DFT results

GGA-PBE run on AlN (space group F-43m, cubic), P incorporated on the N sublattice, 1-in-27 replacement (remark: doubtful: it includes the strain energy of another functional's geometry) finished: substitution energy = 4.07 eV
DFT-LDA run on Y2CO (space group R-3m, rhombohedral), N incorporated on the O sublattice, 1-in-7 replacement (remark: doubtful: it includes the strain energy of another functional's geometry) finished: substitution energy = 3.49 eV
PET-OMat-S+D3(BJ) (machine-learned potential) run on BiSbSe2Te (space group R3m), Br substituting for Te, 1 in 7 finished: substitution energy = -0.55 eV
PET-OMat-S+D3(BJ) (machine-learned potential) run on ordered ZrS1.5Se0.5 (space group P3m1, trigonal), Sb incorporated on the S sublattice (site 1 of 3), 1-in-12 replacement finished: substitution energy = 3.00 eV